First-principles data

* Ca2BiSb (11-20) [R3m], thickness t = 4.9 Å: MS-B86bl calculated band-gap energy 0.37 eV